According to DFT (r2SCAN), MgGa2S4 (No. 82) has a total magnetic moment per atom of 0.00 μB/atom.

At the DFT (r2SCAN) level, LiNi4Sn4Ge (No. 156) shows a minimum eigenvalue of the electron-phonon resistivity tensor ρe-ph at 300 K of 8.21 μΩ-cm, a resistivity anisotropy ρ_max/ρ_min of 15.50, a r2SCAN electron-phonon resistivity at 77 K in the Ziman approximation of 2.15 μΩ-cm, a temperature coefficient of the phonon-limited resistivity at 300 K in r2SCAN of 0.355 % per K, a r2SCAN Drude scattering time τ at 300 K of 13.6 fs and an intraband plasma energy at the r2SCAN level of 5.50 eV.

At the DFT (r2SCAN) level, rhombohedral BiAlO3 (No. 161) shows a hydrostatic piezoelectric charge coefficient of 26.9 pC/N, a minimum principal converse piezoelectric coefficient d with the field along the polar axis of 4.6 pC/N, a max. piezoelectric shear coefficient d_shear of 137.9 pC/N and a maximum thickness-shear electromechanical coupling coefficient k² of 48.4 %.

According to hybrid DFT (HSE06), IrSnAs (P21/c) has a formation energy per atom of -0.43 eV/atom.

According to vdW-DF3-opt2, at 0 K, by one route, Bi4CdSe7 (No. 164) has a Ps of 0.0 μC/cm2.

According to DFT (r2SCAN), beta-SrCN2 (R-3m) (remark: without LO-TO splitting) has a highest optical phonon frequency at Γ of 2040 cm⁻¹.

At the r2SCAN+rVV10 level, Li4Zn7Ge3P10 (No. 5) shows a calculated direct band gap of 1.18 eV.

According to a constant relaxation time in r2SCAN with spin-orbit coupling, HoZnBiO (No. 129) (temperature: 300, doping: 20) has a S (n-type, 10²⁰ cm⁻³, 300 K, constant τ) of -15 μV/K and a CRTA Seebeck coefficient α at a p-type carrier density of 10²⁰ cm⁻³ and 300 K of 3 μV/K.